* Ag1 F6 Mg1 Ni1 (C2/c): r2SCAN+U isochoric specific heat at 298 K 0.624 J/(g K)
* Al1 F6 Ga1 Zn1 (P312): r²SCAN isochoric specific heat at 298 K 0.676 J/(g K)
* Ba1 Cu2 S1 Se3 Si1 (P1): r2SCAN+rVV10 isochoric specific heat at 298 K 0.329 J/(g K)
* Fe1 Li4 O6 Sb1 (C2): r2SCAN+U isochoric specific heat at 298 K 0.756 J/(g K)
* As4 Ga2 Mg1 Si1 (I$\bar{4}$2m): r²SCAN isochoric specific heat at 298 K 0.368 J/(g K)
* Cs2 Cu1 F4 (Cmce): r²SCAN isochoric specific heat at 298 K 0.393 J/(g K)
* Fe2 K4 O5 (P2$_{1}$/c): r2SCAN+U isochoric specific heat at 298 K 0.669 J/(g K)
* Ba5 Nb4 O15 (P$\bar{3}$m1): r²SCAN isochoric specific heat at 298 K 0.373 J/(g K)
* Ba1 Cu2 F2 Se2 Sr1 (P4mm): r²SCAN isochoric specific heat at 298 K 0.346 J/(g K)
* O6 Sb2 U1 (C2/m): r2SCAN+rVV10 isochoric specific heat at 298 K 0.307 J/(g K)
* Ge1 O6 Te1 Zn1 (P312): r²SCAN isochoric specific heat at 298 K 0.442 J/(g K)
* BaCa2AgF8 (P-1): r²SCAN isochoric specific heat at 298 K 0.562 J/(g K)